First-principles data

## calcium thioaluminate (Fddd, no. 70), Al–Ca exchange defect, charge: 0
DFT (r2SCAN) results
remark: ends as another defect, in which an exchanged atom lies far from the site that it was given
energy to exchange two nearby atoms: 3.12 eV

## HfZr3O8 (P-1, no. 2), Hf–Zr exchange defect, charge: 0
DFT (r2SCAN) results
energy to exchange two nearby atoms: 0.00 eV

## CdZnSe2 (I-42d), Cd and Zn on each other's sites, charge: 0
r²SCAN+rVV10 results
energy to exchange two nearby atoms: 0.13 eV

## cattierite (cobalt disulfide), Co–S exchange defect, charge: 0
DFT (r2SCAN) results
energy to exchange two nearby atoms: 6.75 eV